Calculated properties

HSE06 gives CaCeN2 in I4_1/amd a calculated band gap of 2.08 eV.
r2SCAN gives beta-LiPb a ratio of the second-greatest to the greatest of the three principal plasma energies of 1, a share of sunlight that a flat surface absorbs of 5 %, a transmittance of daylight through a film 10 nm thick of 44 %, a plasmonic quality −ε1/ε2 at 633 nm of 11.92, a reflectance at 633 nm of 97 % and a contrast of the reflectance between polarisations at 633 nm of 0 points.
r2SCAN gives LiBaO (001) in P4/nmm a surface energy of 0.37 J/m².
r2SCAN+rVV10 gives AlGe2Si2As in Pmn21 a volume of 21.7 Å³ per atom.
the bands' velocities (r2SCAN, with PBEsol's spin-orbit correction) gives Hf3Ta2CuSn3 in P6_3/mcm (spin-orbit: if heavy) a plasma energy in r2SCAN, with any correction for spin-orbit coupling of 2.47 eV.
r2SCAN predicts that Sc2GaAl in Amm2 has a bulk modulus of 80 GPa.
G₀W₀@r2SCAN gives SiC in Pbca (start: r²SCAN, carriers: holes) a hole mass by G0W0, in the lightest direction of 0.35 mₑ, a hole mass by G0W0, in the heaviest direction of 1.99 mₑ, an assured density-of-states mass of the holes by G0W0 of 1.00 mₑ, a complexity factor of the holes by G0W0 of 1.5 and an assured complexity factor of the holes by G0W0 of 1.5.
r2SCAN+U gives VO2 in Pbca an energy above competing phases of 6 meV/atom.
HSE06 predicts that LuAlTeO6 in P312 has a volume of 11.5 Å³ per atom.
AMSET without the carriers' screening of phonons (r2SCAN's bands fitted to HSE06's, with spin-orbit coupling) predicts that Te7S2 in C2 (temperature: 300, bands: hse06, carriers: electrons, doping: 19) has a Seebeck coefficient with 10¹⁹ electrons per cm³ at 300 K by AMSET of -264 μV/K, a peak power factor with electrons at 300 K by AMSET of 14.8 μW/(cm K²), a peak power factor with electrons at 300 K by AMSET along the best axis of 15.6 μW/(cm K²), a ratio of the best axis's peak power factor with electrons at 300 K by AMSET to the worst axis's at that doping of 1.1 and a peak figure of merit with electrons at 300 K for an assumed lattice of 0.35.
r2SCAN gives the (001) surface of TiAg2C in I4/mmm a surface energy of 0.83 J/m².
HSE06 predicts that CdAs2 in Pna2_1 has a calculated least direct gap of 1.65 eV.
an independent-particle absorption spectrum (r2SCAN, shifted to HSE06's gap) gives LiCaBr3Cl2 in Pnma (gap: HSE06, wavelength: 589, thickness: 500) a calculated height of the onset of absorption above the band gap of 0.03 eV, a refractive index at 589 nm of 2.38 and a birefringence at 589 nm of 1.631.
r2SCAN gives BaCaLa2O2F6 in R3m a share of the positive part of the expansion at 300 K that modes with a negative Grüneisen parameter cancel, by r2SCAN of 1 %, a mean linear thermal expansion at 300 K in the full quasi-harmonic approximation by r2SCAN of 18.6 10⁻⁶/K and a mismatch between 17 × 10⁻⁶/K and the mean linear thermal expansion at 300 K by r2SCAN of 0.4 10⁻⁶/K.
r2SCAN+rVV10 gives WAs2Te2 in R3m an energy of formation of -0.04 eV per atom.
PBEsol gives V4Re3Os in Im-3m a calculated band gap of 0.00 eV.
PBEsol, with HSE06's band energies gives chalcopyrite BeSnP2 (carriers: electrons) an electron mobility from full matrix elements, along the best axis of 440 cm²/(V s), an electron mobility in the basal plane, where the crystal is tetragonal, trigonal or hexagonal of 440 cm²/(V s), an electron mobility along c, where the crystal is tetragonal, trigonal or hexagonal of 55 cm²/(V s), a weighted electron mobility, the mobility times the density-of-states mass to the power 3/2 of 270 cm²/(V s), a momentum relaxation time of electrons of 61 fs and a size of the Seebeck coefficient with 10¹⁸ electrons per cm³, by that model of 420 μV/K.
r2SCAN predicts that zincblende BeSe in F-43m has a volume of 17.2 Å³ per atom.
r2SCAN gives Hf2Al5Si (113) in P-4m2 a work function of 4.06 eV.
r2SCAN predicts that La9BiP6S2 (01-16) in P-3m1 has a surface energy of 0.64 J/m².